First-principles data

amorphous 1:2:1 indium-gallium-zinc oxide, O atom (neighbours Ga at 1.85 Å (which has 4 O), Zn at 1.95 Å (4 O), In at 2.09 Å (4 O); 3.35 Å from the defect) at an O vacancy (charge 0; the missing O was bonded to 1 In, 2 Ga and 1 Zn; nearest metals Ga at 1.6 Å, In at 1.6 Å, Zn at 1.9 Å, Ga at 3.2 Å and Ga at 3.2 Å), broadened by 1 eV, energy scale aligned to the experimental peak of ZnO
functional: LAK with a full core hole on r2SCAN geometries
remark: such values missed their lab check; a learned potential made the glass; includes a lasting rearrangement of the glass
photon energy at which the O K-edge absorption cross section first reaches 0.25 Mb: 531.98 eV
normalized first moment of the O K-edge XAS spectrum over 528–548 eV: 538.37 eV
energy of the absorption maximum in the single-peaked O K-edge spectrum: 536.2 eV

gas-phase dissociative ionization e⁻ + WF5(NHMe) → WF5⁺ + NHMe + 2 e⁻
functional: PBE0-D3(BJ)//ωB97X-D3(BJ)
remark: not checked against measurements
0 K thermochemical threshold energy: 12.23 eV

SiBCN (amorphous, 8 at% H, model formula Si₂₈B₂₄N₅₄C₈H₁₀), one He atom, most stable site in a single supercell, center 3.25 Å from the nearest unperturbed host atom, shortest guest–host distance d(He–N) = 3.25 Å
functional: r2SCAN on r2SCAN+rVV10 geometries
remark: not checked against measurements; the glass is a bond-switching model
E_sol (vs. free gas, < 0 if bound): 0.00 eV

NbC in Fm3̄m, niobium diffusion via vacancies, matrix self-diffusion
functional: optB86b-vdW on r2SCAN geometries
remark: not checked against measurements; activation energies built on it missed their lab check
E_m (3D): 5.12 eV

3C-SiC in F4̄3m, substitutional antimony impurity at the carbon site, in the q = +1 charge state
functional: HSE06 (partly with r2SCAN force constants) + T-matrix
remark: not checked against measurements; the defect's scattering is probably a little low; a weak resonance can come from the cell's size
ν_res for phonon scattering: 4.1 THz

gas-phase addition of HCl to MoOCl₄ to form Mo(OH)Cl₅
functional: ωB97X-D3(BJ)
atomic charge of Mo in the first reactant from Hirshfeld population analysis: 0.82 e
reacting H-Cl bond distance in reactant 2: 1.28 Å
MBO(H–Cl) for the reacting bond in the second reactant: 0.99

anion dissociation (HONO⁻ → NO₂⁻ + H, gas phase), parent molecule: nitrous acid
functional: ωB97M-V//ωB97X-D3(BJ)
remark: not checked against measurements
0 K dissociation energy: 1.41 eV

PF₃ adsorption on Ru/Si-terminated CsCl-type RuSi(110)
functional: RPBE//rev-vdW-DF2
remark: the same calculation in rev-vdW-DF2 missed its lab check
adsorption energy E_ads (negative = bound): -0.98 eV
formation energy E_f with respect to gaseous HF, PH₃ and H₂: -1.99 eV

F in place of one Co atom 4.0 Å below the ferromagnetic Co(0001) surface
functional: RPBE on rescaled rev-vdW-DF2 geometries
remark: the same calculation in rev-vdW-DF2 missed its lab check on pure metals
formation energy of substitutional F on the Co site, with μ_F from gas-phase HF − ½ H₂ and μ_Co from ferromagnetic bulk Co: 3.42 eV

initially clean AlN(101̄0) with 9.7 adsorbed HCl molecules per nm², in-plane supercell area: 0.93 nm2
functional: RPBE//r2SCAN+rVV10
remark: a rebuilt layer, which a real surface needn't reach
change in vacuum level on surface modification, aligned to the potential in the slab interior: 2.65 eV

electron attachment to an isolated RhCl(PF₃)₂ molecule with dissociation into neutral RhCl(PF₃) and the PF₃⁻ anion
functional: B2GP-PLYP-D3(BJ)//ωB97X-D3(BJ)
remark: not checked against measurements; a ground state's spin is unsure
0 K thermochemical threshold energy: 2.64 eV

HfNiAl in P-62m, r2SCAN structure
functional: r2SCAN + SOC + Boltzmann transport with a constant mean free path
remark: not checked against measurements
transverse ordinary magnetoresistance Δρ/ρ_0 (three-axis mean, B × mean free path = 100 T·nm): 1.2 %
transverse ordinary magnetoresistance Δρ/ρ_0 (three-axis mean, B × mean free path = 1000 T·nm): 34 %
ordinary (orbital) longitudinal magnetoresistance averaged over three axes at a field–mean-free-path product of 100 T nm: 0.47 %
ordinary (orbital) longitudinal magnetoresistance averaged over three axes at a field–mean-free-path product of 1000 T nm: 13 %

F/Si(100)-(2×1) (1 ML, one F per dimer atom), C atom (bonded to H and 2 C; one of 3 alike) of intact adsorbed pyridine, coverage 0.85 × 10¹⁴ cm⁻²
functional: PBEsol ΔSCF on r2SCAN+rVV10 geometries
remark: at best metastable, as a reacted form is lower; less sure, as electrons probably drifted into a level that the hole pulls down
E_B(C 1s) (adsorbate-free surface E_vac = 0, calibrated to one experimental line): 291.67 eV

TiN in Fm-3m, free-standing 0.85 nm thick (100) film, 4 atomic layers, 300 K, current along [011]
functional: RPBE on rescaled r2SCAN geometries
remark: not checked against measurements
Sharvin conductance per unit width: 13.9 G₀/nm
ballistic conductance per unit cross-sectional area: 1.26 ×10¹⁵ S/m²
ballistic conductance per unit area relative to bulk: 1.02
(σ/τ)/(σ/τ)_bulk at equal constant τ: 0.864

monoclinic HfO2 in P21/c, In on Hf's site, charge -1, no free-carrier scattering, 1e20 defects/cm³, averaged over directions
functional: PBEsol (partly with r2SCAN force constants) + T-matrix and Boltzmann transport
remark: the same calculation in r2SCAN missed its lab check on dopants that give free carriers; the defect's scattering is probably a little low; the host's anharmonic force constants fit less well than usual
decrease in the lattice contribution to the thermal conductivity at room temperature: 5.3 %
thermal resistivity increment ΔW (300 K): 4.2 m K/kW

CH3CN adsorbed on Ni/Si-terminated NiSi(111)
functional: detailed balance with unit sticking on RPBE//rev-vdW-DF2
remark: the same calculation in rev-vdW-DF2 missed its lab check on binding energies
log10 of the rate constant for desorption in s⁻¹ at 200 °C: 9.2
log10 of the rate constant for desorption in s⁻¹ at 300 °C: 10.7
log10 of the rate constant for desorption in s⁻¹ at 400 °C: 11.7

amorphous 5:1:3 indium-gallium-zinc oxide, Zn atom (bonded to 4 O at 1.96 to 2.05 Å), no defects, quench #4
functional: HSE06 on r2SCAN geometries
remark: such values missed their lab check; a learned potential made the glass
zinc-67 quadrupolar coupling C_Q: -7.6 MHz

Ta(N(CH3)2)2N adsorbed on N-terminated ε-TaN(10-11)
functional: optB88-vdW//rev-vdW-DF2
remark: the same calculation in rev-vdW-DF2 missed its lab check
formation energy w.r.t. Ta(s) + CH₄(g) + NH₃(g) + H₂(g): -1.26 eV

RhSb in Pnma, r2SCAN structure, axes b < a < c
functional: r2SCAN + SOC
product of bulk resistivity and electron mean free path for current along a, with constant mean free path: 22.3 ×10⁻¹⁶ Ω m²
ρ₀λ product along b (constant mean free path approximation): 20.7 ×10⁻¹⁶ Ω m²
resistivity–mean free path product for transport along c, constant-λ approximation: 21.7 ×10⁻¹⁶ Ω m²
ρλ (constant λ, from direction-averaged σ): 21.5 ×10⁻¹⁶ Ω m²

amorphous Al₂O₃ layer between (110)-oriented tungsten electrodes with an additional 6.2 oxygen atoms per square nanometre, O atom (bonded to 3 Al at 1.78 to 1.91 Å; 3.7 Å into the amorphous Al2O3 from the electrode's outer plane) in a stack
functional: PBEsol ΔSCF on r2SCAN geometries
remark: atoms' shifts narrowly missed their lab check; one small model of the interface; the stack has a lower, rebuilt form; the shift's zero is unsure by a few tenths of an eV
ΔBE(O 1s) vs. the mean in amorphous Al₂O₃ at 3–5.5 Å from the metal: -0.46 eV
initial-state contribution to the O 1s core-level shift relative to the mean line in the amorphous Al₂O₃ at 3 to 5.5 Å from the metal: -0.42 eV
final-state contribution to the O 1s core-level shift relative to the mean line in amorphous Al₂O₃ 3 to 5.5 Å from the metal: -0.04 eV

gaseous WClBr4, name: tetrabromochlorotungsten
functional: ωB97M-V//ωB97X-D3(BJ)
E(cation//cation) − E(cation//neutral): -0.16 eV
E(anion//anion) − E(anion//neutral): -0.26 eV

zinc-blende GaSb in F4̄3m, tungsten interstitial
functional: DD-RSH-CAM
distance between W and its nearest neighbor Ga in the +2 charge state: 2.64 Å
distance between W and its nearest neighbor Ga in the +1 charge state: 2.60 Å
distance between W and its nearest neighbor Ga in the 0 charge state: 2.55 Å

NO* → N* + O* on the Si-terminated IrSi(011) surface (b < a < c setting)
functional: r2SCAN+rVV10//rev-vdW-DF2
remark: not checked against measurements
ΔE of reaction with adsorbates at infinite separation: -1.10 eV

amorphous Si₃N₄ film surface with NH₂ and NH site densities of 4.3 and 4.3 nm⁻², respectively, reaction N-H* + SiMe3(NHSiMe3) → N-SiMe3* + SiMe3(NH2) (SiMe3(NHSiMe3) = hexamethyldisilazane), 1.16 nm² periodic slab model
functional: r2SCAN+rVV10
remark: one patch of a glass that a learned potential made; the slab has a lower form
QTAIM charge of the reacting H atom at the transition state: 0.50 e
QTAIM charge of the reacting Si atom at the transition state: 2.98 e

hexagonal La₂O₃, substitutional nickel impurity at the lanthanum site
functional: hybrid DFT (HSE06)
remark: a further charge may be stable; the carriers may be the host's own; a charge may not be stable; this method missed its lab check
highest thermodynamically stable charge state: 3 e

a-InGaZnO₄ (cooling rate 270 K/ps), O atom (neighbours Ga at 1.88 Å (which has 4 O), In at 2.18 Å (6 O), In at 2.26 Å (5 O), In at 2.29 Å (5 O); 2.72 Å from the defect) at an O vacancy (charge 0; the missing O was bonded to 2 In and 2 Zn; nearest metals Zn at 1.5 Å, Zn at 1.9 Å, In at 1.9 Å, In at 2.4 Å and Ga at 3.5 Å), broadened by 1 eV, energy scale aligned to the experimental peak of ZnO
functional: r2SCAN with a full core hole
remark: such values missed their lab check; a learned potential made the glass
photon energy at which the O K-edge absorption cross section first reaches 0.25 Mb: 532.04 eV
normalized first moment of the O K-edge XAS spectrum over 528–548 eV: 538.17 eV
1st peak energy in O K-XANES (of 2 peaks): 533.5 eV
O K-edge NEXAFS peak energy (2nd peak out of 2): 537.5 eV

uncovered (111) face of copper, Cl atom (bonded to Si, and to Cu of the surface) of intact adsorbed SiMe3Cl, coverage 1.14 × 10¹⁴ cm⁻²
functional: r2SCAN ΔSCF on r2SCAN+rVV10 geometries
remark: its lab check passed, but had no case like this; the hole is probably overscreened in this small cell
Cl 2p3/2 binding energy (referenced to the Fermi level, calibrated to one measured line): 199.69 eV

aqueous-phase scission of the silicon–nitrogen bond in Si(OH)₃-NHCH₃ (a molecular model for SiCN) by the HF₂⁻ ion, microsolvated by 3 extra waters, 1 mol/L etchant, associative route
functional: ωB97M-V/SMD//B3LYP-D4
remark: this method missed its lab check; the change with temperature is unreliable; ωB97M-V's Si-N barriers are far below those from measured etch rates
effective activation Gibbs energy at 80 °C (maximum rise above the lowest preceding minimum, reactants included): 33.7 kJ mol⁻¹
log10 of the per-bond transition state theory rate in s⁻¹ at 80 °C in 1 M etchant: 7.9

e + SFBr → F + SBr+ + 2e (dissociative ionization, gas phase)
functional: B2GP-PLYP-D3(BJ)//ωB97X-D3(BJ)
remark: not checked against measurements
0 K thermochemical threshold energy: 12.62 eV

bare wurtzite ZnO(10-10), ordered monolayer of the phosphonic acid C4H11O3P (R-PO(OH)2 → RPO3H* + H*, R = butyl, H* on a surface anion), molecules packed at 2.98 per nm², 1 to a cell
functional: rev-vdW-DF2
remark: this kind of calculation missed its lab check; such changes were mostly too negative
work function shift ΔΦ on coating (vacuum-level step, excluding band bending): -0.52 eV

InGaZnO₄:Sb (R3m) at a doping concentration of 7.7×10²⁰ cm⁻³ (6.25% of Zn replaced), crystal with separate Ga and Zn layers, neutral dopants in a periodic supercell, undoped r2SCAN lattice parameters, C_s site symmetry, without SOC
functional: DFT (r2SCAN)
remark: the same calculation in HSE06 missed its lab check
electron optical mass: 0.450 mₑ
ħω_p: 1.53 eV

aqueous reaction H2SO4 + Al(OH)2(NHAl(OH)2(H2O))(H2O) → S(O)2(OH)(OAl(OH)2(H2O)) + Al(OH)2(NH2)(H2O), solutes in molecular (undissociated) form, 1 M in pure water, implicit solvation only
functional: r2SCAN-D4/SMD//B3LYP-D4
remark: checked against only a few measurements
Gibbs free energy of reaction at 25 °C: -85.4 kJ mol⁻¹